Computed values

compound, symmetry, case, functional, remark, result
tetragonal ZrTiPt₂Si₂, P4̄m2, "-4.5% biaxial strain in (001), no Poisson relaxation", DFT (r2SCAN), -, mean distance to the nearest neighbour 2.503 Å; shortest distance from Pt to its first shell of neighbours 2.472 Å; longest distance from Pt to its first shell of neighbours 2.564 Å
trigonal KTlS, P3m1, lattice parameters set to RbTlS values, DFT (r2SCAN), -, mean distance to the nearest neighbour 2.965 Å; mean distance from the K site to its 3 nearest neighbours 3.091 Å
hexagonal WSn, P6/mmm, lattice parameters set to VSn values, DFT (r2SCAN), -, mean distance to the nearest neighbour 2.743 Å; mean distance from the W site to its 10 nearest neighbours 2.748 Å
tetragonal VAu, P4/nmm, lattice parameters set to TiAu values, DFT (r2SCAN), -, mean distance to the nearest neighbour 2.756 Å; mean distance from the V site to its 14 nearest neighbours 2.961 Å
cubic VIrGe, F4̄3m, lattice parameters set to VCoGe values, DFT (r2SCAN), -, mean distance to the nearest neighbour 2.368 Å; mean distance from the Ir site to its 8 nearest neighbours 2.368 Å
tetragonal CdP₂, I4₁22, lattice parameters set to CdAs₂ values, DFT (r2SCAN), -, mean distance to the nearest neighbour 2.403 Å; mean distance from the P site to its 4 nearest neighbours 2.493 Å
orthorhombic ZrV₃C₄, Pmm2, lattice parameters set to TiV₃C₄ values, DFT (r2SCAN), -, mean distance to the nearest neighbour 1.928 Å; mean distance from the Zr site to its 4 nearest neighbours 2.152 Å
rhombohedral TiHf₄, R3̄m, lattice parameters set to TiTa₄ values, DFT-PBEsol, -, mean distance to the nearest neighbour 2.785 Å; mean distance from the Hf site to its 8 nearest neighbours 2.835 Å
tetragonal Hg₂SeTe, I4̄2d, -, DFT (r2SCAN), doubtful: two programs disagree under PBEsol, mean distance to the nearest neighbour 2.728 Å; lattice constant c 12.75 Å
GaAlPAs, R3m, on the lattice of InAlPAs, DFT (r2SCAN), -, mean distance to the nearest neighbour 2.479 Å; mean distance from the Ga site to its 4 nearest neighbours 2.511 Å
rhombohedral RbAgBr₂, R3̄m, lattice parameters set to RbKBr₂ values, DFT (r2SCAN), -, mean distance to the nearest neighbour 3.280 Å; mean distance from the Ag site to its 6 nearest neighbours 3.158 Å
hexagonal RbCsIn₂Se₄, P6̄m2, lattice parameters set to RbCsSc₂Se₄ values, DFT (r2SCAN), -, mean distance to the nearest neighbour 2.938 Å; mean distance from the In site to its 6 nearest neighbours 2.771 Å
rhombohedral Sn₂SeS₃, R3̄m, "+2.4% biaxial strain in (0001), no Poisson relaxation", DFT (r2SCAN), -, mean distance to the nearest neighbour 2.619 Å; shortest distance from Sn to its first shell of neighbours 2.592 Å; longest distance from Sn to its first shell of neighbours 2.730 Å
BiPO4, I41/a, on the lattice of BiVO4, DFT-PBEsol, -, mean distance to the nearest neighbour 1.733 Å; mean distance from the P site to its 4 nearest neighbours 1.573 Å
KAuC2, P42/mmc, "+2.4% biaxial strain in the (001) plane, other dimensions held", DFT (r2SCAN), -, mean distance to the nearest neighbour 1.949 Å; shortest distance from C to its first shell of neighbours 1.249 Å; longest distance from C to its first shell of neighbours 1.249 Å
Rb2CdZnBi2, P-6m2, on the lattice of Rb2CdZnSb2, DFT (r2SCAN), -, mean distance to the nearest neighbour 3.103 Å; mean distance from the Bi site to its 3 nearest neighbours 2.724 Å